- Ir(111) surface with a 1/4 ML (2×2) oxygen overlayer in fcc hollow sites, surface Ir atom (bonded to O and 9 Ir, and to Cr of the adsorbate; 1.2 Å below the adsorbate-free surface's top heavy atom; one of 2 alike) beside reacted Cr(CO)6 (split into C4CrO4 (on Ir), CO2 (with O from the slab, with no bond to the surface) and CO (on Ir)), areal coverage of 0.98 per square nanometer: r2SCAN+rVV10 (remark: other products may be lower) bond length Ir-O 2.05 Å, shortest bond length Ir-Ir 2.63 Å, longest bond length Ir-Ir 2.82 Å, bond length Ir-Cr (to the adsorbate) 3.02 Å